Calculated properties

hexagonal ScNb3O6 in P6_322, no. 182 by DD-RSH-CAM with spin-orbit coupling -> theoretical bandgap difference (lowest direct − fundamental, DD-RSH-CAM) 0.00 eV